formula	case	theory	remark	isotropic ¹⁷O hyperfine coupling [MHz]	principal ¹⁷O hyperfine value (smallest in size) [MHz]	principal ¹⁷O hyperfine value (middle in size) [MHz]	principal ¹⁷O hyperfine value (largest in size) [MHz]
amorphous InGaZnO4 quenched at 270 K/ps	O atom (neighbours In at 2.06 Å (which has 4 O), In at 2.09 Å (6 O), Zn at 2.14 Å (5 O); 3.47 Å from the defect) at an O vacancy holding one H (charge 0; as H on metal; the missing O was bonded to 1 In, 1 Ga and 1 Zn; nearest metals Zn at 1.7 Å, In at 2.1 Å, Ga at 2.5 Å, Zn at 3.2 Å and Zn at 3.5 Å)	HSE06 on r2SCAN geometries	not checked against measurements; a learned potential made the glass; this form is never the stable one in HSE06	-66.0	-43.0	-44.0	-112